Formula	Space group	Theory	Remark	Formation enthalpy [eV/atom]
InAl2B2As5	Imm2	PBEsol	-	-0.06
Al3BN2As2	P3m1	RPA@r2SCAN	-	-0.61
Ta2MoCN2	Pm	PBEsol	-	-0.77
BaCaCu2Si2	P-3m1	PBEsol	-	-0.34
AgInGa4Te4Se4	P-42m	SevenNet-0 (machine-learned potential)	-	-0.43
W2Nb2Ge3Si5	P4mm	r2SCAN	-	-0.23
Sc3Pd2Ru	P4/mmm	MACE-MPA-0 (machine-learned potential)	-	-0.84
BeInAlSeS3	P1	HSE06	-	-0.96
Y2LiSb4	P-4m2	r2SCAN	-	-0.82
BaCuBSe3	C2/m	MS1	doubtful: it includes the strain energy of another functional's geometry	-0.80
Mg2Sc6N	Fm-3m	LDA	-	-0.52
Cs2ScAlTe4	C2	PET-OMAD-S (machine-learned potential)	-	-0.99
Nb2CSi	Pmm2	rMS-RPBEl	-	-0.16
Ta5Pt	Cmmm	HSE06	-	-0.28
Ti2V2Ir	I4/mmm	r2SCAN	-	-0.48
Hg5ZnSe2Te4	P3m1	vdW-DF-C09	-	-0.14
In5N2P2Sb	R3m	r2SCAN	-	0.02
Lu2H2ClI3	P3m1	PET-OMat-S+D3(BJ) (machine-learned potential)	-	-1.55
ScNbO4	Cmc21	TM	-	-3.03
Pb5S2Se3	R-3m	optB88-vdW	doubtful: it includes the strain energy of another functional's geometry	-0.64
Co2ZnSi2	P4/mbm	MACE-MPA-0 (machine-learned potential)	-	-0.31
Na2SrCdCl6	Fm-3m	r2SCAN	-	-1.89
Cu2CdCl4	P-42m	LDA	-	-0.82
Ti6SiAs	Pm-3	PBEsol	-	-0.54